1. CuMnO2 in C2/m: r2SCAN meta-GGA density 5.46 g/cm³, energy above competing phases -3 meV/atom, cohesive energy 4.72 eV/atom [experiment: density 5.34 g/cm³ (crednerite)]
2. Ag5Hg(151) in Cmmm: r²SCAN+rVV10 surface energy 1.16 J/m²
3. Mg2CdZnSe4 in I-42m, neutral Cd vacancy (V_Cd), cadmium chemical potential at its upper limit: r²SCAN+rVV10 defect formation energy 4.21 eV
4. Y7Pd8AuBi8 in F-43m: r2SCAN meta-GGA net moment 0.00 μB per atom
5. MgHfN2 in I41/amd: HSE06 hybrid DFT theoretical band gap 1.78 eV
6. LaCu2Ga3 in P6/mmm: r2SCAN meta-GGA shear modulus 53 GPa, Young's modulus 134 GPa
7. LiNdS2 in I41/amd: r²SCAN+rVV10 (remark: 4f moments left out) net moment 0.00 μB per atom
8. Ba2Nb2O7 in C2/m: HSE06 hybrid DFT theoretical least direct gap 5.83 eV, theoretical band gap with spin-orbit coupling 5.81 eV
9. SrPd2Si2(102) in I4/mmm: r2SCAN meta-GGA work function 3.15 eV
10. Sc4HfN4 in R-3m: DFT-LDA net moment 0.00 μB per atom
11. KAgZrS3 in Cmcm: r2SCAN meta-GGA energy of formation -1.34 eV per atom
12. KMgAs in P4/nmm: the study of doping limits (r²SCAN+rVV10, against HSE06's band edges) n-type doping limit below the conduction-band bottom -0.44 eV, p-type doping limit above the valence-band top -0.54 eV, lower doping limit -0.54 eV